Calculations on GaB4AsSb4 (Cm) ((001)-plane biaxial strain: -1.2%) with PET-OMAD-S (machine-learned potential) yield an atomic volume of 18.3 Å3/atom.
With PET-OMat-S+D3(BJ) (machine-learned potential), we obtain for Ca4P2ClI (R-3m) an atomic volume of 26.5 Å3/atom.
Calculations on U2Ta (I4/mmm) with DFT-HSE06 yield an atomic volume of 19.5 Å3/atom.
Calculations on TaTiP (Pnma) with DFT-PBEsol yield an atomic volume of 14.5 Å3/atom.